Simulation summary

| Compound | System | Functional | Remark | Result |
|---|---|---|---|---|
| amorphous HfSiO4 | Ca on Hf's site, mean over sites, Fermi level at the valence band's top, against fcc Ca and hcp Hf | r²SCAN | the same calculation in HSE06 failed its lab check; a learned potential made the glass | formation energy of the 0 charge state 4.88 eV; formation energy of the -1 charge state 5.91 eV; formation energy of the -2 charge state 6.90 eV |
| non-crystalline zinc gallium tin indium oxide (Ga/(Zn+Ga+Sn+In) = 0.23, Sn/(Zn+Ga+Sn+In) = 0.21, In/(Zn+Ga+Sn+In) = 0.07) | - | r2SCAN with HSE06's shift | a learned potential made the glass | index of refraction at 633 nm 2.038 |
| hydrogenated amorphous silicon, with 10% H | Al on Si's site | HSE06 | this method failed its lab check in oxides; a learned potential made the glass; the carrier often lies away from the defect | standard deviation of the thermodynamic transition level ε(0/-1) with respect to the VBM, over sites 0.15 eV |
| non-crystalline Ta2O5 | In-on-Ta substitution (In(Ta)) | HSE06 | this method missed its lab check; a learned potential made the glass | 1σ site-to-site variation in the vertical trap level above EV, charge state change -1 to -2 0.14 eV; 1σ site-to-site variation in the vertical trap level above EV, charge state change -3 to -2 0.38 eV; 1σ site-to-site variation in the vertical trap level above EV, charge state change -4 to -3 0.50 eV |